First-principles data

With DFT (r2SCAN), we obtain for PdNi$_{2}$InSb (#156) a lattice constant a of 4.200 Å, a lattice constant c of 5.354 Å, a density of 9.346 g/cm³, a mean distance to the nearest neighbour of 2.558 Å and a shortest distance between two atoms of 2.433 Å.
With DFT (r2SCAN), we obtain for an indium atom occupying a germanium lattice site (site 2 of 7) in Y$_{4}$Ge$_{7}$ (#4) (1 in 28) a lattice constant a of 5.871 Å, a lattice constant b of 11.80 Å, a lattice constant c of 7.460 Å, a mean distance from the doped site to its 3 nearest neighbours of 2.630 Å and a change in volume per atom of 1.000 %.
With DFT (r2SCAN), we obtain for a gold substitutional in hexagonal-diamond Ge (#194) (1 in 48) a lattice constant a of 3.986 Å, a lattice constant c of 6.645 Å, a mean distance from the doped site to its 4 nearest neighbours of 2.463 Å and a change in volume per atom of 0.319 %.
With DFT (r2SCAN), we obtain for Y$_{2}$SbTe (#166) a lattice constant a of 4.377 Å, a lattice constant c of 21.49 Å, a density of 5.967 g/cm³, a mean distance to the nearest neighbour of 3.073 Å and a shortest distance between two atoms of 3.047 Å.
Calculations on a tin atom occupying an aluminum lattice site in FeCoAl$_{2}$ (#123) (1 in 16) with DFT (PBEsol) yield a lattice constant a of 2.848 Å, a lattice constant c of 5.702 Å, a mean distance from the doped site to its 8 nearest neighbours of 2.510 Å and a change in volume per atom of 1.795 %.
With DFT (r2SCAN), we obtain for Mg$_{3}$Pt$_{3}$Zn$_{2}$ (#193) a lattice constant a of 7.688 Å and a lattice constant c of 5.119 Å.
With DFT (r2SCAN), we obtain for a lanthanum atom occupying a calcium lattice site in Ca$_{2}$MgCu$_{4}$Si$_{3}$ (#21) (1 in 6) a lattice constant a of 5.816 Å, a lattice constant b of 5.820 Å, a lattice constant c of 10.04 Å, a mean distance from the doped site to its 17 nearest neighbours of 3.235 Å and a change in volume per atom of 1.012 %.
With hybrid DFT (HSE06), we obtain for a palladium atom occupying a germanium lattice site in Zr$_{3}$GeO$_{8}$ (#121) (1 in 4) a lattice constant a of 5.023 Å, a lattice constant c of 10.44 Å, a mean distance from the doped site to its 4 nearest neighbours of 1.942 Å and a change in volume per atom of 0.693 %.